- gas-phase ligand exchange Ir(acac)(cod) + Al(CH3)3 → Ir(CH3)(cod) + Al(acac)(CH3)2, acac: acetylacetonate, cod: 1,5-cyclooctadiene: PBE0-D3(BJ)//ωB97X-D3(BJ) (remark: not checked against measurements; a lower saddle may exist) relative enthalpy ΔH of the singlet TS in step 1 of 2 at 298 K (separated reactants as zero) -50.0 kJ mol⁻¹
- vapor-phase conversion of InCl3 and BBr3 into InBrCl2 and BBr2Cl by exchange of ligands: CCSD(T)//ωB97X-D3(BJ) (remark: not checked against measurements; its basis overbinds saddles with such heavy atoms, so the barrier is probably too low) relative enthalpy ΔH of the singlet TS in step 1 of 2 at 298 K (separated reactants as zero) -25.9 kJ mol⁻¹
- reaction of IrF6 with PH3 to form Ir(PH2)F5 and HF in the gas phase: PW6B95-D3(BJ)//ωB97X-D3(BJ) (remark: the same calculation in ωB97M-V missed its lab check on activation energies; strong spin-orbit coupling is left out) transition-state enthalpy (298 K, quartet, step 1 of 2) relative to infinitely separated reactants -30.4 kJ mol⁻¹
- vapor-phase conversion of Co(CH2CHCH2)(CO)3 and BCl3 into CoCl(CO)3 and BCl2CH2CHCH2 by exchange of ligands: r2SCAN-D4//ωB97X-D3(BJ) (ωB97X-V for some structures) (remark: not checked against measurements; part of the path wasn't followed, so the barrier may be higher) relative enthalpy ΔH of the singlet TS in step 2 of 2 at 298 K (separated reactants as zero) 22.7 kJ mol⁻¹
- vapor-phase conversion of RhF6 and SiH2I2 into RhF5I and SiH2FI by exchange of ligands: ωB97M-V//ωB97X-D3(BJ) (remark: not checked against measurements; DFT didn't confirm the whole path) transition-state enthalpy (298 K, quartet, step 2 of 2) relative to infinitely separated reactants -218.6 kJ mol⁻¹
- gas-phase ligand exchange Mo((CH3)3CN)2Cl2 + AlH3 → MoH((CH3)3CN)2Cl + AlH2Cl: ωB97M-V//ωB97X-D3(BJ) (remark: not checked against measurements) relative enthalpy ΔH of the singlet TS in step 2 of 2 at 298 K (separated reactants as zero) -105.1 kJ mol⁻¹
- the gas-phase protolysis ScCp3 + N2H4 → Sc(NH2NH)Cp2 + CpH: ωB97M-V//ωB97X-D3(BJ) (remark: this method missed its lab check on activation energies) relative enthalpy ΔH of the singlet TS in step 1 of 2 at 298 K (separated reactants as zero) 2.5 kJ mol⁻¹
- vapor-phase conversion of MoI4 into Mo(NH2)2I4 via N2H4 oxidative addition: r2SCAN-D4//ωB97X-D3(BJ) (remark: the same calculation in ωB97M-V missed its lab check on activation energies; a lower saddle may exist) TS enthalpy at 298 K vs. separated reactants (triplet path, step 2 of 2) 27.2 kJ mol⁻¹
- vapor-phase conversion of PtH(CH3)(CO)2 and SiH4 into PtH2(CO)2 and SiH3CH3 by exchange of ligands: CCSD(T)//ωB97X-D3(BJ) (remark: not checked against measurements; DFT didn't confirm the whole path; its basis overbinds saddles with such heavy atoms, so the barrier is probably too low) relative enthalpy ΔH of the singlet TS in step 1 of 2 at 298 K (separated reactants as zero) 63.9 kJ mol⁻¹
- gas-phase oxygen transfer Ir(hfac)(CO)2 + N2O → IrO(hfac)(CO)2 + N2, hfac: hexafluoroacetylacetonate: PBE0-D3(BJ)//ωB97X-D3(BJ) (remark: the same calculation in ωB97M-V missed its lab check on activation energies; a far lower saddle may exist) relative enthalpy ΔH of the singlet TS in step 1 of 2 at 298 K (separated reactants as zero) 194.4 kJ mol⁻¹
- vapor-phase conversion of RuCl4 and Al(C2H5)3 into Ru(C2H5)Cl3 and Al(C2H5)2Cl by exchange of ligands: PBE0-D3(BJ)//ωB97X-D3(BJ) (ωB97X-V for some structures) (remark: not checked against measurements; a ground state's spin is unsure; part of the path wasn't followed, so the barrier may be higher) enthalpy of activation at 298 K measured from the separated reactants along the singlet path -38.1 kJ mol⁻¹
- gas-phase reaction MoH2Cp2 + Si(OCH3)(OSiH3)3 → MoH(OSi(OSiH3)3)Cp2 + CH4, second reactant: a molecular model of a methoxy group; surface modeled: silica: ωB97M-V//ωB97X-D3(BJ) (remark: not checked against measurements) relative enthalpy ΔH of the singlet TS in step 1 of 2 at 298 K (separated reactants as zero) 271.4 kJ mol⁻¹
- gas-phase protolysis Ru(C2H5)Cp(CO)2 + CH3OH → Ru(CH3O)Cp(CO)2 + C2H6: ωB97M-V//ωB97X-D3(BJ) (remark: this method missed its lab check on activation energies; part of the path wasn't followed, so the barrier may be higher) relative enthalpy ΔH of the singlet TS in step 1 of 2 at 298 K (separated reactants as zero) 151.3 kJ mol⁻¹
- the gas-phase reaction Ru(C2H5)Cp(CO)2 + SiH3NHSiH3 → Ru(N(SiH3)2)Cp(CO)2 + C2H6, second reactant: a molecular model of an imide bridge; surface modeled: silicon nitride: PBE0-D3(BJ)//ωB97X-D3(BJ) (remark: not checked against measurements; one step's saddle wasn't found in DFT) relative enthalpy ΔH of the singlet TS in step 1 of 2 at 298 K (separated reactants as zero) 186.3 kJ mol⁻¹
- H2S oxidative addition at the (acac)Rh fragment to form (acac)RhH(SH) in the gas phase, acac: acetylacetonate: r2SCAN-D4//ωB97X-D3(BJ) (remark: the same calculation in ωB97M-V missed its lab check on activation energies; a ground state's spin is unsure) relative enthalpy ΔH of the singlet TS in step 2 of 2 at 298 K (separated reactants as zero) -162.7 kJ mol⁻¹
- vapor-phase conversion of TiBr4 and Ga(CH3)3 into Ti(CH3)Br3 and Ga(CH3)2Br by exchange of ligands: ωB97M-V//ωB97X-D3(BJ) (remark: not checked against measurements) relative enthalpy ΔH of the singlet TS in step 1 of 2 at 298 K (separated reactants as zero) 5.4 kJ mol⁻¹
- reaction of SiH2INH2 with NH3 to form SiH2(NH2)2 and HI in the gas phase: ωB97M-V//ωB97X-D3(BJ) (remark: this method missed its lab check on activation energies; a lower saddle may exist) relative enthalpy ΔH of the singlet TS in step 2 of 2 at 298 K (separated reactants as zero) 6.1 kJ mol⁻¹
- gas-phase ligand exchange Ru(acac)3 + BH3 → RuH(acac)2 + BH2OC(CH3)(CHC(CH3)(O)), acac: acetylacetonate: ωB97M-V//ωB97X-D3(BJ) (remark: not checked against measurements) relative enthalpy of the transition state at 298 K, doublet path, step 2/2, versus separated reactants -19.3 kJ mol⁻¹
- gas-phase ligand exchange Ir(acac)(cod) + SiH(CH3)3 → IrH(cod) + Si(CH3)3(OC(CH3)(CHC(CH3)(O))), acac: acetylacetonate, cod: 1,5-cyclooctadiene: PBE0-D3(BJ)//ωB97X-D3(BJ) (remark: not checked against measurements; one step's saddle wasn't found in DFT) relative enthalpy ΔH of the singlet TS in step 2 of 2 at 298 K (separated reactants as zero) 96.8 kJ mol⁻¹
- reaction of Mo(CH2CHCH2)4 with HI to form Mo(CH2CHCH2)3I and CH3CHCH2 in the gas phase: PBE0-D3(BJ)//ωB97X-D3(BJ) (remark: the same calculation in ωB97M-V missed its lab check on activation energies) relative enthalpy ΔH of the singlet TS in step 1 of 2 at 298 K (separated reactants as zero) 34.0 kJ mol⁻¹
- vapor-phase conversion of ZrCl4 and BBr3 into ZrBrCl3 and BBr2Cl by exchange of ligands: PBE0-D3(BJ)//ωB97X-D3(BJ) (remark: not checked against measurements) relative enthalpy ΔH of the singlet TS in step 2 of 2 at 298 K (separated reactants as zero) -9.2 kJ mol⁻¹
- the gas-phase insertion WF6 + GeH2 → W(GeH2F)F5: PBE0-D3(BJ)//ωB97X-D3(BJ) (ωB97X-V for some structures) (remark: the same calculation in ωB97M-V missed its lab check on activation energies) relative enthalpy ΔH of the singlet TS in step 2 of 2 at 298 K (separated reactants as zero) -62.7 kJ mol⁻¹
- gas-phase silylation Cu(dmap)2 + SiHCl3 → Cu(SiCl3)(dmap) + Hdmap, Hdmap: 1-dimethylamino-2-propanol, dmap: 1-dimethylamino-2-propoxide: PW6B95-D3(BJ)//ωB97X-D3(BJ) (remark: not checked against measurements) relative enthalpy of the transition state at 298 K, doublet path, step 1/2, versus separated reactants 12.8 kJ mol⁻¹
- the gas-phase ligand exchange Nb(CH3)3F2 + Al(CH3)3 → Nb(CH3)4F + Al(CH3)2F: PW6B95-D3(BJ)//ωB97X-D3(BJ) (remark: not checked against measurements) relative enthalpy ΔH of the singlet TS in step 2 of 2 at 298 K (separated reactants as zero) 9.0 kJ mol⁻¹
- the gas-phase silylation Ir(hfac)(CO)2 + Si2H6 → Ir(SiH3)(CO)2 + SiH3OC(CF3)(CHC(CF3)(O)), hfac: hexafluoroacetylacetonate: ωB97M-V//ωB97X-D3(BJ) (remark: not checked against measurements) relative enthalpy ΔH of the singlet TS in step 2 of 2 at 298 K (separated reactants as zero) 51.1 kJ mol⁻¹
- vapor-phase conversion of Ru(CH3)2Cl2 and Al(CH3)3 into Ru(CH3)3Cl and Al(CH3)2Cl by exchange of ligands: PBE0-D3(BJ)//ωB97X-D3(BJ) (remark: not checked against measurements) TS enthalpy at 298 K vs. separated reactants (triplet path, step 2 of 2) -86.6 kJ mol⁻¹
- vapor-phase conversion of WH(O)F3 and BH3 into WH2(O)F2 and BH2F by exchange of ligands: PW6B95-D3(BJ)//ωB97X-D3(BJ) (remark: not checked against measurements) relative enthalpy ΔH of the singlet TS in step 2 of 2 at 298 K (separated reactants as zero) -50.3 kJ mol⁻¹
- gas-phase oxygen transfer Rh(EtCp) + N2O → RhO(EtCp) + N2: PBE0-D3(BJ)//ωB97X-D3(BJ) (remark: the same calculation in ωB97M-V missed its lab check on activation energies; spin-contaminated; part of the path wasn't followed, so the barrier may be higher; a far lower saddle may exist) enthalpy of activation at 298 K measured from the separated reactants along the singlet path -0.5 kJ mol⁻¹
- vapor-phase conversion of Ti(CH3)Cl3 and Al(C2H5)3 into Ti(C2H5)Cl3 and Al(C2H5)2(CH3) by exchange of ligands: ωB97M-V//ωB97X-D3(BJ) (remark: not checked against measurements) relative enthalpy ΔH of the singlet TS in step 1 of 2 at 298 K (separated reactants as zero) 11.0 kJ mol⁻¹
- gas-phase ligand exchange Ir(acac)(cod) + AlI3 → Ir(cod)I + Al(acac)I2, acac: acetylacetonate, cod: 1,5-cyclooctadiene: ωB97M-V//ωB97X-D3(BJ) (remark: not checked against measurements) relative enthalpy ΔH of the singlet TS in step 1 of 2 at 298 K (separated reactants as zero) -76.5 kJ mol⁻¹
- reaction of Rh(NH2)2Cl with NH3 to form Rh(NH2)3 and HCl in the gas phase: CCSD(T)//ωB97X-D3(BJ) (remark: the same calculation in ωB97M-V missed its lab check on activation energies; DFT didn't confirm the whole path; the saddle lies below the separated products; part of the path wasn't followed, so the barrier may be higher; its basis overbinds saddles with such heavy atoms, so the barrier is probably too low) enthalpy of activation at 298 K measured from the separated reactants along the singlet path 45.7 kJ mol⁻¹
- the gas-phase ligand exchange Pt(CH2CHCH2)2 + SiCl(CH3)3 → Pt(CH2CHCH2)Cl + Si(CH2CHCH2)(CH3)3: ωB97M-V//ωB97X-D3(BJ) (remark: not checked against measurements; part of the path wasn't followed, so the barrier may be higher) relative enthalpy ΔH of the singlet TS in step 1 of 2 at 298 K (separated reactants as zero) 95.1 kJ mol⁻¹